Calculated properties

Task: estimate the rev-vdW-DF2 result for an ordered monolayer of the carboxylic acid C13H26O2 (R-COOH → RCOO* + ½ H2, R = dodecyl) on bare Al(111) substrate (Γ = 4.15 molecules nm⁻², 2/cell) (remark: not checked against measurements).
Answer: WF of the uncoated surface 4.23 eV

Task: estimate the r2SCAN+rVV10 on rev-vdW-DF2 geometries result for an ordered monolayer of the amine C12H27N (R-NH2 → RNH2*, R = dodecyl) on bare RuO2(110) (5.1 molecules per nm², 2 per cell) (remark: not checked against measurements; r2SCAN+rVV10's magnetism here may be an artefact).
Answer: WF of the uncoated surface 5.60 eV